Task: estimate the PBEsol result for YInAlN3 in Imm2.
Answer: electron effective mass m* 0.15 m_0

Task: estimate the SevenNet-l3i5 (machine-learned potential) result for AlB2-type niobium diboride in #191 (+2% [0001] uniaxial strain, lateral dimensions fixed).
Answer: strain energy 4.622 meV/atom and uniaxial tensile stress (negative in compression) 7.655 GPa

Task: estimate the r2SCAN result for rhombohedral scandium bismuth manganese oxide ScBiMn2O6 in #146.
Answer: net spin moment 0.8 μB/atom

Q: What does MACE-MPA-0 (machine-learned potential) give for CsYO2 in P63/mmc?
A: The cell volume per atom is 19 Å3/atom.

Q: What does LDA give for rhombohedral Rb2SeCl3I3 in #160 (pressure: 6 GPa)?
A: The electron effective mass m* is 0.20 m_0.

Q: What does GW (G0W0 from PBE) give for trigonal scandium indium nitride ScInN2 in #156?
A: The calculated smallest valence-to-conduction band gap at the same k-point is 1.699 eV.

Q: What does MACE-MPA-0 (machine-learned potential) give for orthorhombic tin lead silicide Sn2PbSi in #25 (biaxially strained by +0.75% in the (001) plane)?
A: The cell volume per atom is 33 Å3/atom.

Task: estimate the r2SCAN result for tetragonal copper cadmium tungsten oxide Cu2CdWO4 in #107.
Answer: cell volume per atom 16 Å3/atom